DFT results

r²SCAN+rVV10 predicts that anatase TiO2 with 1 Nd for Ti and 1 interstitial H in 8 formula units (lowest arrangement found, stress-free, space group P1) (remark: not checked against measurements) has an effective coordination number of Nd of 5.7, a largest displacement of Nd from its ideal site of 0.14 Å, a largest displacement of O from its ideal site of 0.93 Å, a mean bond length of H of 0.976 Å, a shortest bond of H of 0.976 Å and an effective coordination number of H of 1.
r²SCAN+rVV10 predicts that rutile TiO2 with 2 Nd for Ti and 1 O vacancy in 12 formula units (lowest arrangement found, stress-free, space group P1) (remark: not checked against measurements; the rutile cell is partly reconstructed; the rutile cell can't hold a distortion that may lower it) has an effective coordination number of Nd of 6.5, a largest displacement of Nd from its ideal site of 0.89 Å and a largest displacement of O from its ideal site of 0.99 Å.